Computed values

Task: estimate the CCSD(T)//ωB97X-D3(BJ) result for the gas-phase ion-pair formation e⁻ + TaFCl3 → TaFCl2⁺ + Cl⁻ + e⁻ (remark: not checked against measurements).
Answer: thermochemical threshold energy at 0 K 8.44 eV